Simulation summary

## bixbyite In2O3 [Ia-3], Bi on In's site, charge +1, spin 1/2, on the In site with 6 O at a mean 2.19 Å, about C2 symmetry, nucleus: In with 6 O at 2.13 to 2.22 Å, 3.89 Å from the atom with the most spin, mean of 2 alike
PBEsol on HSE06 geometries results
NQCC of ¹¹⁵In: -99.5 MHz
atomic spin population (Voronoi partitioning): 0.003 electrons